Calculated properties

3R-CuInO₂, Na_Cu, 1 in 13 by hybrid DFT (HSE06) (remark: doubtful: it includes the strain energy of another functional's geometry) => energy of substitution -1.2 eV
TeSeO4 [Pmc21] by LAK (remark: doubtful: it includes the strain energy of another functional's geometry) => ΔH_mix relative to SeO₂ (Pmc21) and TeO₂ (Pmc21) -6.678 meV atom⁻¹
YPt3As [I4mm] by MACE-MPA-0 (machine-learned potential) => VRH shear modulus G 27.66 GPa, VRH Young's modulus 77.68 GPa, second-order elastic constant C11 145.6 GPa, second-order elastic constant C12 120.1 GPa, second-order elastic constant C13 121.2 GPa, second-order elastic constant C33 234.9 GPa
lithium silicide (Li₃Si) [Immm] by optPBE-vdW => D(E) averaged from about 0.4 eV below to about 0.4 eV above EF 0.346 states/eV per atom
zirconium copper aluminum silicide (Zr₃CuAl₃Si₂) [P31m], Zn_Al, 1 in 9 by DFT (PBEsol) => energy of substitution 0.4 eV
Ti5Mo3 [P4/mmm], (110) surface, 11.2 Å film by DFT (LDA) (remark: doubtful: it includes the strain energy of another functional's geometry) => specific surface energy 2.4 J m-2
Mg-Sc-Fe compound MgSc₃Fe₂ [P4/mmm], (110) surface plane, 8.8 Å film by DFT (r2SCAN) => specific surface energy 1.0 J m-2
Ta-Ru compound TaRu₃ [P6₃/mmc] by PET-MAD-S 1.6 (machine-learned potential) => mean atomic volume 15 Å³/atom
Pt2Pd7 [P-31m], (11-20) surface, 4.8 Å film by hybrid DFT (HSE06) (remark: doubtful: it includes the strain energy of another functional's geometry) => specific surface energy 1.6 J m-2
lanthanum yttrium antimonide (LaY₅Sb₆) [C2/m] by DFT (PBEsol) => mean atomic volume 29 Å³/atom
Ti3TaGa2N2 [P3m1], Cd substituting for Ga (next to 6 Ga and 6 Ti), 1 in 8 by DFT (r2SCAN) => D(E) averaged from about 0.4 eV below to about 0.4 eV above EF 0.441 states/eV per atom
La-Sc-Zn compound LaScZn₂ [P4/mmm], Ca_La, 1 in 8 by DFT (r2SCAN) => energy of substitution 0.1 eV
ordered Sn₁.₅Si₂.₅GeC₃ [P1], Pb_Si (site 5 of 5), 1 in 10 by hybrid DFT (HSE06) (remark: doubtful: the cells may differ in a second way, such as a distortion that only some of them made, so their differences needn't come from the stated change) => D(E) averaged from about 0.4 eV below to about 0.4 eV above EF 0.080 states/eV per atom
La-In-Ga compound La₃InGa [Fmmm] by DFT (PBEsol) => D(E) averaged from about 0.4 eV below to about 0.4 eV above EF 0.907 states/eV per atom
potassium manganese chloride (KMnCl₃) [P4/mbm] by hybrid DFT (HSE06) (remark: not the ground state) => mean atomic volume 25 Å³/atom
lanthanum tin oxide (La₅Sn₃O) [P6₃/mcm], Mn_Sn, 1 in 12 by DFT (r2SCAN) => D(E) averaged from about 0.4 eV below to about 0.4 eV above EF 0.593 states/eV per atom, spin polarization around the Fermi energy -6.44 %, M_tot per cell 0.450 Bohr magnetons, maximum local spin moment 3.780 Bohr magnetons
ZrSn₂TeSSe₄ [Cm] by vdW-DF2 (remark: doubtful: it includes the strain energy of another functional's geometry) => E_form -0.5 eV/atom
iron silicide (Fe₂Si) [P4/mmm] by BEEF-vdW => D(E) averaged from about 0.2 eV below to about 0.2 eV above EF 0.648 states/eV per atom, spin polarization around the Fermi energy 34.08 %, maximum local spin moment 2.636 Bohr magnetons
Ca-La-Ni compound CaLa₂Ni₂ [Cmmm], (110) surface plane, 12.1 Å film by DFT (PBEsol) => D(E) averaged from about 0.2 eV below to about 0.2 eV above EF 1.057 states/eV per atom
Mg2Fe3P [R-3m], Zn substituting for Fe, 1 in 12 by r²SCAN+rVV10 (remark: not the ground state) => D(E) averaged from about 0.4 eV below to about 0.4 eV above EF 0.604 states/eV per atom, spin polarization around the Fermi energy -35.78 %, M_tot per cell 23.29 Bohr magnetons, maximum local spin moment 2.447 Bohr magnetons
Ru-Co-Ni compound RuCo₄Ni₃ [Pmm2], (110) surface plane, 8.1 Å film by DFT (PBEsol) => ⟨dNN⟩ 2.414 Å, z_max − z_min of the slab's atomic positions 6.116 Å, shortest interatomic distance 2.380 Å
HfGeO₄ [P4̄2₁m], Si_Ge, 1 in 4 by r²SCAN+D3(BJ)-ATM => energy of substitution -2.7 eV
AgBSe₂, Ge_B in a sheet, 1 in 8 by mBEEF (remark: doubtful: it includes the strain energy of another functional's geometry) => energy of substitution 0.6 eV
platinum silicide (Pt₂Si) [P31m], W_Pt (4-fold site), 1 in 18 by DFT (PBEsol) => unit cell dimension a 6.505 Å, unit cell dimension c 3.532 Å, average bond length at the dopant site (4 nearest neighbors) 2.500 Å, ΔV_atom/V_atom 0.669 %
Nb₂Si₂BiSb [P4mm] by DFT (r2SCAN) => density ρ 8.382 g/cc, ⟨dNN⟩ 2.722 Å, average bond length from Sb to its 9 closest atoms 3.101 Å, average bond length from Bi to its 9 closest atoms 3.107 Å
4Hc-TaSe2 [P63mc], Hf substituting for Ta (site 1 of 2), 1 in 16 by optPBE-vdW (remark: doubtful: the cells may differ in a second way, such as a distortion that only some of them made, so their differences needn't come from the stated change) => D(E) averaged from about 0.4 eV below to about 0.4 eV above EF 0.618 states/eV per atom
Pd-Cu compound Pd₂Cu₇ [P3̄1m], (112̄0) surface plane, 4.5 Å film by DFT (r2SCAN) => work function 4.7 eV
orthorhombic Sb₂S₃, Re_Sb (5-fold site), 1 in 16 by r²SCAN+rVV10 => unit cell dimension a 11.43 Å, unit cell dimension b 3.807 Å, unit cell dimension c 11.21 Å, average bond length at the dopant site (5 nearest neighbors) 2.387 Å, ΔV_atom/V_atom -1.123 %
SnSiGeSe6 [C2] by DFT (PBEsol) => E_form -0.3 eV/atom
Cr2Ag2SbS6 [C2/m], (010) surface, 10.7 Å film by TM => ionization potential 5.1 eV
magnesium copper phosphide (MgCuP) [F4̄3m], (110) surface plane, 4.1 Å film by DFT (LDA) => calculated smallest valence-to-conduction band gap at the same k-point 0.335 eV
ordered Sn₀.₅Ge₀.₂₅Si₀.₂₅O₂ [P2/m] by DFT (r2SCAN) => electron band mass 0.26 m_0